crystal & system & method & remark & result \\
\hline
Al$_2$O$_3$(1$\bar{1}$02) (α phase) with a hydroxylated surface of 4.1 terminal and 4.1 bridging OH per square nanometre & etch step *Al + *OH + HF(g) → *Al-F + H2O(g) (HF turning OH into H2O), 1.22 nm² surface cell & r2SCAN+rVV10 & - & outward dipole difference per cell, μ$_{final}$ − μ$_{initial}$, between the surfaces after and before the step, with any gaseous product desorbed -0.26 e Å \\
Si0.5Ge0.5(100)-(2×1), with one H on each dimer atom & etch step (*Ge)2(*SiH)Ge• + SF4(g) → (*Ge)2(*SiH)GeF + SF3(g) (the dangling bond taking F from SF4), 1.22 nm² cell & r2SCAN+rVV10 & one random arrangement of the alloy & change in outward dipole moment per cell from the initial surface to the transition state -0.46 e Å; Hirshfeld charge on the reacting Ge atom at the transition state 0.10 e; Hirshfeld charge on the reacting S atom at the transition state 0.41 e; Hirshfeld charge on the reacting F atom at the transition state -0.19 e \\
H/Si(111) at a coverage of one H on each first-layer Si & reaction Si-H* + SiH(NMe2)3 → Si-SiH(NMe2)2* + HNMe2 (ligand exchange on a hydrogen-ended surface), 1.15 nm² supercell & r2SCAN+rVV10 & - & μ$_{after}$ − μ$_{before}$ for the surface in this step (per cell, outward component, without any gaseous product) 0.35 e Å \\
fluorinated β-Ga$_2$O$_3$(010) with surface densities of 2.9 nm⁻² terminal F and 8.7 nm⁻² bridging F & etch step HCl(g) → Cl (on 1 Ga) + H (on 1 O) (HCl splitting its H-Cl bond, starting over Ga and O), 1.37 nm² surface cell & r2SCAN+rVV10 & the surface is metastable, as it has a lower form & Δμ$_z$ per cell (surface with adsorbed products − initial surface, z pointing out of the surface) -0.03 e Å \\